DFT results

Q: What does GGA-PBEsol give for MgPt3O8 (R-3m) (remark: doubtful: it includes the strain energy of another functional's geometry)?
A: The enthalpy of formation is -0.81 eV/atom.

Q: What does PBEsol+DMFT give for LaRh3Ga2 (#191)?
A: The largest lasting magnetic moment of any d shell in the paramagnetic regime is 0.028 Bohr magnetons, the largest instantaneous d-shell magnetic moment is 1.190 Bohr magnetons and the quasi-particle mass in units of the bare band mass is 1.082.